* CHCHCHCHCH adsorbed on Al-terminated theta-CuAl2(001): rev-vdW-DF2 d(C_ads–Al_surf), shortest 1.94 Å, maximum C–C bond distance in the adsorbate 1.52 Å
* cyclo-C(C)CCHCHCH_ads at the Al/Sc-terminated Al3Sc(111) surface: rev-vdW-DF2 d(C_ads–Al_surf), shortest 1.95 Å, d(C_ads–Sc_surf), shortest 2.19 Å, maximum C–C bond distance in the adsorbate 1.49 Å, length of the C–H bond in the adsorbed state 1.09 Å